Simulation summary

Crystal; Space group; Theory; Calculated smallest direct gap [eV]
Ge2ZrTiO8; Imm2; AM05; 1.502
ordered Sc0.75Al0.25N; #65; r2SCAN+D3(BJ); 0.666